First-principles data

## Sc3Zr [Pmm2]
DFT (LDA) results
calculated band gap: 0.00 eV